* cubic Mg3CdTe4 in P-43m, tellurium-site germanium, an ordered alloy: HSE06 nearest-neighbor Ge-Te distance (charge state +4) 2.76 Å, Ge displacement from the ideal lattice site, charge state +4 2.36 Å, nearest-neighbor Ge-Cd distance (charge state +2) 2.56 Å, Ge displacement from the ideal lattice site, charge state +2 2.31 Å, nearest-neighbor Ge-Cd distance (charge state 0) 2.63 Å, Ge displacement from the ideal lattice site, charge state 0 0.10 Å